First-principles data

PBEsol gives vacancy-compensated Hf-doped zinc-blende ZnO (Hf on 4.17% and vacancies on 4.17% of cation sites) (stress-free, Zn44Hf2O48 SQS supercell, one configuration) (remark: not checked against measurements) a lattice constant a of 4.542 Å.